Computed values

- silver(I) tricyanomethanide (AgC4N3) in No. 46: r2SCAN+rVV10 formation energy per atom 0.5 eV atom⁻¹
- PF3 in Pnma: HSE06+D3 formation energy per atom -2.4 eV atom⁻¹
- V7Fe17Ga4Al4 in No. 139: DFT-r2SCAN formation energy per atom -0.2 eV atom⁻¹
- RbBiO3 in Fd-3m: DFT-r2SCAN formation energy per atom -1.2 eV atom⁻¹